Calculated properties

We ran DFT-r2SCAN on Cs(NH3)NH2 (Pnma) and found that its electronic contribution to the dielectric constant is 2.70, its ε_ion is 4.40, its index of refraction is 1.64, its birefringence magnitude is 0.089, its below-gap reflectance is 0.059 and its clamped-ion polarisability is 8.19 Å³ per formula unit. We ran DFT-r2SCAN on monoclinic BaO2Sn (P21/c) and found that its electronic contribution to the dielectric constant is 5.07, its ε_ion is 11.6, its index of refraction is 2.25, its birefringence magnitude is 0.112, its below-gap reflectance is 0.148 and its clamped-ion polarisability is 10.9 Å³ per formula unit. When Sr2H3I (P-3m1) is calculated with DFT-HSE06, the electronic contribution to the dielectric constant is 4.15, the index of refraction is 2.04, the birefringence magnitude is 0.032, the below-gap reflectance is 0.117 and the clamped-ion polarisability is 14.6 Å³ per formula unit. We ran DFT-HSE06 on half-Heusler GeIrNb (F-43m) and found that its electronic contribution to the dielectric constant is 17.2, its index of refraction is 4.14, its birefringence magnitude is 0.000, its below-gap reflectance is 0.374 and its clamped-ion polarisability is 10.8 Å³ per formula unit. When SiS2-type beryllium chloride is calculated with r²SCAN and r²SCAN+rVV10, the electronic contribution to the dielectric constant is 2.61, the ε_ion is 1.01, the index of refraction is 1.61, the birefringence magnitude is 0.088, the below-gap reflectance is 0.055 and the clamped-ion polarisability is 5.41 Å³ per formula unit. In the lab, BeCl2 (phase not stated) shows a refractive index of 1.719 (293 K). When orthorhombic sodium yttrium borohydride (NaY(BH4)4) (C2221) is calculated with DFT-HSE06, the electronic contribution to the dielectric constant is 2.30, the index of refraction is 1.52, the birefringence magnitude is 0.008, the below-gap reflectance is 0.042 and the clamped-ion polarisability is 17.1 Å³ per formula unit. When tetragonal MnSnTe4Tl2 (I-42m) is calculated with r²SCAN+rVV10 and PBEsol+U, the electronic contribution to the dielectric constant is 13.9, the ε_ion is 16.9, the index of refraction is 3.73, the birefringence magnitude is 0.100, the below-gap reflectance is 0.333 and the clamped-ion polarisability is 49.7 Å³ per formula unit. We ran r²SCAN+U and HSE06 on monoclinic CoF6Sr2 (P21/c) and found that its electronic contribution to the dielectric constant is 2.18, its ε_ion is 4.77, its index of refraction is 1.48, its birefringence magnitude is 0.027, its below-gap reflectance is 0.037 and its clamped-ion polarisability is 8.92 Å³ per formula unit. When hexagonal CuLaO2 (P63/mmc) is calculated with DFT-HSE06, the electronic contribution to the dielectric constant is 4.01, the index of refraction is 2.00, the birefringence magnitude is 0.125, the below-gap reflectance is 0.111 and the clamped-ion polarisability is 8.65 Å³ per formula unit. We ran DFT-HSE06 on C6H12Li2O12S2 (P-1) and found that its electronic contribution to the dielectric constant is 2.61, its index of refraction is 1.62, its birefringence magnitude is 0.230, its below-gap reflectance is 0.055 and its clamped-ion polarisability is 25.0 Å³ per formula unit. When orthorhombic gold(II) sulfate (AuSO4) (Pbca) is calculated with DFT-HSE06, the electronic contribution to the dielectric constant is 3.57, the index of refraction is 1.89, the birefringence magnitude is 0.293, the below-gap reflectance is 0.095 and the clamped-ion polarisability is 9.52 Å³ per formula unit. We ran DFT-r2SCAN on monoclinic Mg2S3Zn (Cc) and found that its electronic contribution to the dielectric constant is 4.24, its ε_ion is 2.74, its index of refraction is 2.06, its birefringence magnitude is 0.010, its below-gap reflectance is 0.120 and its clamped-ion polarisability is 16.1 Å³ per formula unit.